Calculated properties

r2SCAN shifted to the HSE06 gap run on orthorhombic CsPaIrO₆ (Imma) finished: RI at 589 nm (along a) = 3.68, refractive index n_b at 589 nm = 2.66, index of refraction for c-polarized light (589 nm) = 2.91
r2SCAN+U shifted to the HSE06 gap run on monoclinic Ba₂LaMoO₆ (C2/m) finished: 589 nm refractive index along an indicatrix axis inclined at 26° to a = 2.24, n(589 nm) at 18° from the b axis = 2.26, n(589 nm) at 54° from c = 2.32
r2SCAN+rVV10 shifted to the HSE06 gap run on RbKCuCl4 (P21/m) finished: n(589 nm) at 51° from c = 1.73, 589 nm refractive index along an indicatrix axis inclined at 31° to a = 1.74, refractive index n_b at 589 nm = 2.03
r2SCAN+rVV10 shifted to the HSE06 gap run on Ba2Bi (P4/nmm) finished: n(E ⊥ c) at 589 nm = 3.26, index of refraction for c-polarized light (589 nm) = 3.90
r2SCAN+U shifted to the HSE06 gap run on CrV5(PO4)6 (P1) finished: 589 nm refractive index along an indicatrix axis inclined at 59° to a = 1.09, n(589 nm) at 57° from the b axis = 1.77, 589 nm refractive index along an indicatrix axis inclined at 32° to a = 1.85
r2SCAN shifted to the HSE06 gap run on monoclinic Na₃HoSc₂Se₆ (C2/m) finished: refractive index at 589 nm normal to the ab plane = 2.46, refractive index n_b at 589 nm = 2.71, RI at 589 nm (along a) = 2.71
r2SCAN+U shifted to the HSE06 gap run on monoclinic Ba₅V₅O₁₄ (C2) finished: n(589 nm) at 23° from c = 2.78, refractive index n_b at 589 nm = 2.85, 589 nm refractive index along an indicatrix axis inclined at 23° to a = 3.85
r2SCAN+rVV10 shifted to the HSE06 gap run on monoclinic UCl₃F (C2/m) finished: 589 nm refractive index along an indicatrix axis inclined at 58° to a = 1.86, n(589 nm) at 11° from c = 1.90, refractive index n_b at 589 nm = 2.00
r2SCAN shifted to the HSE06 gap run on monoclinic Sr₂Np₂O₇ (P2₁/m) finished: refractive index n_b at 589 nm = 2.01, n(589 nm) at 7° from c = 2.07, refractive index n for 589 nm light polarised nearly normal to the b–c plane = 2.11
r2SCAN shifted to the HSE06 gap run on Li2ThSnS4 (P2/m) finished: refractive index n for 589 nm light polarised nearly normal to the b–c plane = 2.72, refractive index n_b at 589 nm = 2.97, n(589 nm) at 4° from c = 3.10
r2SCAN shifted to the HSE06 gap run on triclinic RbSbClF₃ (P1̄) finished: 589 nm refractive index along an indicatrix axis inclined at 49° to a = 1.63, n(589 nm) at 6° from the b axis = 1.75, n(589 nm) at 34° from c = 1.77
r2SCAN shifted to the HSE06 gap run on tetragonal NaAgGaF₆ (P4₂nm) finished: n(E ⊥ c) at 589 nm = 1.70, index of refraction for c-polarized light (589 nm) = 1.57